Computed values

With BLYP, we obtain for CaYPt4In2 (space group P-6m2) a density of states within about 0.2 eV of the Fermi energy of 0.391 states/eV per atom.